Simulation summary

r²SCAN + T-matrix and Boltzmann transport run on 3C-SiC (F-43m, cubic), P_{i} center, charge +1, no free-carrier scattering, 1e20 defects/cm³ (remark: this method missed its lab check on dopants that give free carriers; the defect's scattering is probably a little low; may not be converged in the phonon mesh) finished: lattice thermal conductivity at 300 K (free paths limited by boundaries to 20 nm) = 25.9 W/(m K), lattice thermal conductivity at 300 K (free paths limited by boundaries to 100 nm) = 49.6 W/(m K), lattice thermal conductivity at 300 K (free paths limited by boundaries to 1000 nm) = 77.9 W/(m K)
PBEsol (partly with r²SCAN force constants) + T-matrix and Boltzmann transport run on baddeleyite-type HfO2, Er_{Hf} center, charge -1, no free-carrier scattering, 1e20 defects/cm³, averaged over directions (remark: the same calculation in r2SCAN missed its lab check on dopants that give free carriers; the defect's scattering is probably a little low; the host's anharmonic force constants fit less well than usual) finished: lattice thermal conductivity at 300 K (with only the defect's force-constant change) = 12.7 W/(m K)